Computed values

CaLa3Mn2TiNbO12 [P1] | r2SCAN+U | ρ 5.82 g/cm³ | formation energy with respect to competing phases 7 meV/atom
Ti2NbMo [Imm2] | r2SCAN | ρ 7.07 g/cm³ | formation energy with respect to competing phases 88 meV/atom | cohesive energy of the solid 5.34 eV/atom | density of states at the Fermi level 1.49 per eV per atom
Bi2 O3 S2 [Cmme] | r2SCAN+rVV10 | ρ 7.31 g/cm³ | formation energy with respect to competing phases 316 meV/atom | cohesive energy of the solid 3.67 eV/atom | density of states at the Fermi level 0.07 per eV per atom
Ba5 P3 Zr2 [Imma] | r2SCAN | ρ 4.15 g/cm³ | formation energy with respect to competing phases 198 meV/atom | cohesive energy of the solid 3.96 eV/atom | density of states at the Fermi level 0.74 per eV per atom
Co1 Rh3 Sr6 [P63/mcm] | r2SCAN | ρ 4.10 g/cm³ | formation energy with respect to competing phases 160 meV/atom | cohesive energy of the solid 3.21 eV/atom | density of states at the Fermi level 0.55 per eV per atom
Cr1 Nb1 Ru1 Se6 [P1] | r2SCAN+rVV10 | ρ 6.33 g/cm³ | formation energy with respect to competing phases 48 meV/atom | cohesive energy of the solid 4.43 eV/atom | density of states at the Fermi level 0.10 per eV per atom
Fe2 Nb3 Pd1 [Fd-3m] | PBEsol | ρ 9.25 g/cm³ | formation energy with respect to competing phases 200 meV/atom | density of states at the Fermi level 0.99 per eV per atom
MoCu6 [P-1], no spin | r2SCAN | ρ 9.31 g/cm³ | cohesive energy of the solid 4.09 eV/atom | density of states at the Fermi level 0.36 per eV per atom
O4 Se1 Te1 [Ima2] | r2SCAN | ρ 4.76 g/cm³ | formation energy with respect to competing phases -11 meV/atom | cohesive energy of the solid 3.59 eV/atom; vs experiment: O4 Se1 Te1 (Cc): density 4.927 g/cm³ (X-ray diffraction)
V2Mo3N6 [P63/mcm] | r2SCAN | ρ 7.11 g/cm³ | cohesive energy of the solid 5.85 eV/atom
Be1 Li2 O2 [P42/nmc] | r2SCAN | ρ 2.45 g/cm³ | formation energy with respect to competing phases 242 meV/atom | cohesive energy of the solid 4.68 eV/atom
Cu6Ni3W4S20 [C2] | r2SCAN+rVV10 | ρ 5.73 g/cm³ | cohesive energy of the solid 4.52 eV/atom | density of states at the Fermi level 0.173 per eV per atom
MnAlZrO5 [Pbam] | r2SCAN+U | ρ 5.22 g/cm³ | formation energy with respect to competing phases 98 meV/atom
barium antimonate [P-31m] | r2SCAN | ρ 5.56 g/cm³ | formation energy with respect to competing phases -155 meV/atom | cohesive energy of the solid 4.76 eV/atom
Al2 S6 Ta1 Zn1 [Pmc21] | r2SCAN+rVV10 | ρ 4.46 g/cm³ | formation energy with respect to competing phases 25 meV/atom | cohesive energy of the solid 4.79 eV/atom | density of states at the Fermi level 0.07 per eV per atom
As4 Ni3 Ti2 [P-3m1] | r2SCAN+rVV10 | ρ 6.98 g/cm³ | formation energy with respect to competing phases 61 meV/atom | cohesive energy of the solid 4.71 eV/atom | density of states at the Fermi level 0.61 per eV per atom